Simulation summary

[DFT (PBEsol)] Al4B3P7 [No. 44] (remark: without LO-TO splitting): highest-frequency Γ mode without LO–TO splitting = 681 cm⁻¹
[r2SCAN+D3(BJ)-ATM] C12H12N2Te2 [No. 2], at 6 GPa (remark: doubtful: the cell isn't fully relaxed): directionally averaged hole effective mass (harmonic mean) = 0.801 mₑ
[DFT (PBEsol)] Pd5GaP [P4/mmm]: bulk modulus B_0 = 194 GPa
[r2SCAN+rVV10] Br [No. 64], at 4 GPa (remark: doubtful): directionally averaged hole effective mass (harmonic mean) = 0.431 mₑ
[r2SCAN meta-GGA] Mn3FeCo2Ni6 [Pmm2] (remark: doubtful: it relaxed to a cell whose proportions differ from the given one's by over 8%): density of states N(E) averaged over approximately E_F ± 0.4 eV = 0.581 states/eV per atom, DOS spin polarization near E_F = -49.14 %, maximum local spin moment = 3.632 μB
[rVV10] C24H18N6 [No. 2], +2.4% equibiaxial strain in (010), other strain components zero: energy difference ΔE with respect to the unstrained lattice = 0.931 meV per atom, mean in-plane stress (negative in compression) = 0.576 GPa
[r2SCAN meta-GGA] CdHgZn2Te2Se2 [P1], on the lattice of MgHgZn2Te2Se2: calculated min. direct gap = 0.852 eV
[HSE06+D3(BJ)] C14H14N4O6 [No. 2], at 4.5 GPa: electron effective mass = 2.59 mₑ
[HSE06 hybrid DFT] Y3MnAl3SiGe [P-6], spins ferromagnetic: magnetic moment per atom = 0.34 μB/atom
[rev-vdW-DF2] PbSnSSe [No. 6]: average distance from the Pb site to its 3 nearest neighbors = 2.865 Å
[PET-OMat-S (machine-learned potential)] TiPt3Au2 intermetallic [No. 65]: frequency of the lowest Γ-point optical mode (negative values denote imaginary frequencies) = 78.55 cm⁻¹
[DFT-LDA] YSc2Sn4 [Immm]: density of states N(E) averaged over approximately E_F ± 0.2 eV = 0.520 states/eV per atom
[DFT (PBEsol)] Zn4P2ClI [No. 166]: density of states N(E) averaged over approximately E_F ± 0.2 eV = 0.186 states/eV per atom
[r2SCAN meta-GGA] KUF6 [R-3] (remark: doubtful): frequency of the lowest Γ-point optical mode (negative values denote imaginary frequencies) = 88.91 cm⁻¹
[BLYP+SOC] AlB2-type CrB2, +1% biaxial strain parallel to (0001): magnetic moment per atom = 0.20 μB/atom
[MACE-MPA-0 (machine-learned potential)] PbSnCd2P3As [No. 1]: VRH shear modulus G = 16.00 GPa, VRH-averaged elastic modulus E = 43.48 GPa, Poisson's ratio ν_H in the Hill approximation = 0.359, v_L (polycrystal) = 3.697 km s⁻¹, transverse wave speed c_T in a polycrystalline solid = 1.734 km s⁻¹, Debye characteristic temperature from elastic data = 191.3 K